{"compound": "CrAu2", "space_group": "P6_3/mmc, no. 194", "method": "DFT (r2SCAN)", "remark": "not the ground state; without LO-TO splitting", "top optical phonon [cm-1]": 229}
{"compound": "WTa2Ru5", "space_group": "Fmm2", "method": "DFT (PBEsol)", "energy of formation [eV/atom]": -0.12}